Computed values

r2SCAN+rVV10, without spin-orbit coupling, at 300 K predicts that MgSrSbCl (R-3m) has a density-of-states mass of the electrons of 1.01 mₑ and a density-of-states mass of the holes of 2.66 mₑ.